DFT results

We ran PET-MAD-S 1.6 (machine-learned potential) on AgCu2Al4 in I4mm, tetragonal and found that its formation enthalpy is -0.06 eV atom⁻¹.
We ran vdW-DF3-opt1 on Rb6Tl3As2P in C2, monoclinic and found that its formation enthalpy is -0.30 eV atom⁻¹.
When Cs5CuBi2 in R-3m, rhombohedral is calculated with GGA-PBEsol, the formation enthalpy is -0.31 eV atom⁻¹.
We ran r2SCAN+rVV10 on Mg2ZrRh in P4mm, tetragonal (remark: doubtful: it includes the strain energy of another functional's geometry) and found that its formation enthalpy is -0.37 eV atom⁻¹.